| Compound | Symmetry | Functional | Result |
|---|---|---|---|
| Y4Rh7As6 | Im-3m | r2SCAN meta-GGA | formation energy -1.10 eV per atom |
| CoNiMg6O8 | P4/mmm | r2SCAN+U | B/G 1.40; longitudinal elastic wave velocity (v_l) 8.86 km/s; transverse sound velocity 5.35 km/s; average sound velocity 5.92 km/s; Debye temperature 837 K; κ_L,min 2.5 W m-1 K-1 |
| Ga6PtLa | P4/mmm | r2SCAN meta-GGA | CIELAB lightness L* 80; a* value 0.00; b* value 1; metric chroma C*_ab 1 |
| CrCu6O8 | Pm-3 | r2SCAN+U | average QTAIM atomic volume of Cu 10.1 Å^3; average QTAIM atomic volume of Cr 7.4 Å^3; average QTAIM atomic volume of O 11.1 Å^3 |